{"formula": "diamond (C)", "case": "As-Sn pair (AsC–SnC)", "xc": "HSE", "remark": "As_C–Sn_C(+1) may not be converged; As_C–Sn_C(0) may not be converged", "(+/0) charge transition level above the VBM [eV]": 4.53, "(+/0) charge transition level below the CBM [eV]": 0.77}
{"formula": "corundum (Al₂O₃)", "case": "Cr incorporated on the Al sublattice (CrAl)", "xc": "r2SCAN with HSE06 band edges", "remark": "further charges may be stable", "(2+/+) charge transition level above the VBM [eV]": 0.86, "(2+/+) charge transition level below the CBM [eV]": 7.23, "(+/0) charge transition level above the VBM [eV]": 1.97, "(+/0) charge transition level below the CBM [eV]": 6.12, "(0/-) charge transition level above the VBM [eV]": 6.40, "(0/-) charge transition level below the CBM [eV]": 1.70}
{"formula": "monoclinic C₉H₇NO₄Zn", "sg": "C2/c", "case": "vacant C site (VC), site 8f at 0.22 0.28 0.77", "xc": "DD-RSH-CAM", "remark": "further charges may be stable", "(2+/0) charge transition level above the VBM [eV]": 2.79, "(2+/0) charge transition level below the CBM [eV]": 3.60, "(0/2-) charge transition level above the VBM [eV]": 6.03, "(0/2-) charge transition level below the CBM [eV]": 0.36}
{"formula": "monoclinic K₃Cd₂SbO₆", "sg": "C2/m", "case": "Dy incorporated on the Cd sublattice (DyCd)", "xc": "HSE", "remark": "4f levels left out", "(+/0) charge transition level above the VBM [eV]": 3.28, "(+/0) charge transition level below the CBM [eV]": 0.05}
{"formula": "orthorhombic Mg₂GeSiN₄", "sg": "Pmn2₁", "case": "H in an interstitial position (Hᵢ)", "xc": "HSE", "(+/-) charge transition level above the VBM [eV]": 2.81, "(+/-) charge transition level below the CBM [eV]": 1.16}
{"formula": "monoclinic bismuth copper oxide BiCuO₂", "sg": "P2₁/m", "case": "Sn incorporated on the Bi sublattice (SnBi)", "xc": "r2SCAN+rVV10 with HSE06 band edges", "(+/0) charge transition level above the VBM [eV]": 1.13, "(+/0) charge transition level below the CBM [eV]": 0.70, "(0/-) charge transition level above the VBM [eV]": 1.20, "(0/-) charge transition level below the CBM [eV]": 0.63}
{"formula": "KBaYSi2O7", "sg": "P21/c", "case": "N on O's site, site 4e at 0.18 0.7 0.76", "xc": "r2SCAN with HSE06 band edges", "remark": "further charges may be stable", "(0/-) charge transition level above the VBM [eV]": 2.69, "(0/-) charge transition level below the CBM [eV]": 3.80}
{"formula": "tetragonal barium selenide BaSe₃", "sg": "P4̄2₁m", "case": "H in an interstitial position (Hᵢ)", "xc": "r2SCAN+rVV10 with HSE06 band edges", "remark": "further charges may be stable", "(+/-) charge transition level above the VBM [eV]": 1.01, "(+/-) charge transition level below the CBM [eV]": 0.90}
{"formula": "tetragonal BeGeN₂", "sg": "I4̄2d", "case": "Li incorporated on the Be sublattice (LiBe)", "xc": "DD-RSH-CAM", "remark": "further charges may be stable", "(0/-) charge transition level above the VBM [eV]": 1.04, "(0/-) charge transition level below the CBM [eV]": 4.09}
{"formula": "tetragonal magnesium mercury zinc sulfide MgHgZn₂S₄", "sg": "I4̄2m", "case": "Li incorporated on the Zn sublattice (LiZn)", "xc": "HSE", "remark": "further charges may be stable", "(+/-) charge transition level above the VBM [eV]": 0.40, "(+/-) charge transition level below the CBM [eV]": 2.28}
{"formula": "tetragonal magnesium indium aluminum telluride MgInAlTe₄", "sg": "I4̄", "case": "Sn incorporated on the In sublattice (SnIn)", "xc": "DD-RSH-CAM", "(+/0) charge transition level above the VBM [eV]": 1.47, "(+/0) charge transition level below the CBM [eV]": 1.04, "(0/-) charge transition level above the VBM [eV]": 1.69, "(0/-) charge transition level below the CBM [eV]": 0.82}
{"formula": "orthorhombic Ba₂SiO₄", "case": "Ni incorporated on the Si sublattice (NiSi)", "xc": "HSE", "(+/0) charge transition level above the VBM [eV]": 0.74, "(+/0) charge transition level below the CBM [eV]": 5.68, "(0/-) charge transition level above the VBM [eV]": 1.63, "(0/-) charge transition level below the CBM [eV]": 4.79, "(-/2-) charge transition level above the VBM [eV]": 3.59, "(-/2-) charge transition level below the CBM [eV]": 2.83}